When a neutral Co vacancy (next to 2 Al and 10 Co) in Co5Al (P-62m) (36-atom cell, Al-rich) is calculated with r2SCAN meta-GGA, the defect formation energy is 1.5 eV.
We ran DFT-LDA on a Va_N⁰ center (site 3 of 4) in Sc7GaN8 (C2/m) (32-atom cell, from the pure elements) (remark: doubtful: it includes the strain energy of another functional's geometry) and found that its defect formation energy is 4.2 eV.